Calculated properties

Formula  Case  Theory  Remark  ΔE<sub>rxn</sub> (electronic) [eV]  Free energy change of the reaction at 200 °C, 1 bar of each gas [eV]  Free energy change of the reaction at 300 °C, 1 bar of each gas [eV]  Free energy change of the reaction at 400 °C, 1 bar of each gas [eV]
reaction RuCl2(CO)3(g) + 2 SiH(CH3)3(g) → Ru(s) + 2 SiCl(CH3)3(g) + 3 CO(g) + H2(g)  -  r²SCAN+rVV10//rev-vdW-DF2  this method missed its lab check, putting depositions too far uphill  0.28  -1.74  -2.12  -2.49
the reaction MoO2I2(g) + 2 SiH4(g) → Mo(s) + 2 SiO(g) + 3 H2(g) + 2 HI(g)  -  RPBE//rev-vdW-DF2  this method missed its lab check, putting depositions too far uphill  3.54  0.89  0.39  -0.12
the reaction Rh(hfac)(CO)2(g) + 2 CH3CH2OH(g) → Rh(s) + 2 CH2CO(g) + 3/2 C2H2(g) + 4 CO(g) + 6 HF(g)  hfac: hexafluoroacetylacetonate  optB88-vdW//rev-vdW-DF2  this method missed its lab check, putting depositions too far uphill  7.86  -0.76  -2.37  -3.97
the reaction Ni(PF3)4(g) + 2 SiH3N(CH3)2(g) → NiSi2(s) + 4 PF3(g) + 2 CH3NCH2(g) + 4 H2(g)  -  r²SCAN+rVV10//rev-vdW-DF2  this method missed its lab check, putting depositions too far uphill  4.48  -0.76  -1.70  -2.63
the reaction Ir(Me-amd)(CO)2(g) → Ir(s) + CH3CHNCH3(g) + HCN(g) + 2 CO(g) + 1/2 H2(g)  Me-amd: N,N'-dimethylacetamidinate  rev-vdW-DF2  this method missed its lab check, putting depositions too far uphill  3.08  0.36  -0.13  -0.62
the reaction Cu(acac)2(g) + 4 Al(CH3)3(g) → CuAl2(s) + 2 Al(acac)(CH3)2(g) + 8/3 CH3CCH(g) + 20/3 H2(g)  acac: acetylacetonate  RPBE//rev-vdW-DF2  this method missed its lab check, putting depositions too far uphill  2.53  -1.46  -2.07  -2.69
reaction Ru(dmbd)(CO)3(g) + 3 [AlH(CH3)2]2(g) → RuAl6(s) + dmbd(g) + 3 CO(g) + 6 CH3(g) + 6 CH4(g)  dmbd: 2,3-dimethylbutadiene  rev-vdW-DF2  this method missed its lab check, putting depositions too far uphill  9.29  1.61  0.10  -1.38
reaction 5 Al(N(CH3)2)3(g) + Ti(N(CH3)2)2Cl2(g) → Al3Ti(s) + 2 AlCl(g) + 17 CH3NCH2(g) + 17/2 H2(g)  -  rev-vdW-DF2  this method missed its lab check, putting depositions too far uphill  27.08  8.69  5.51  2.30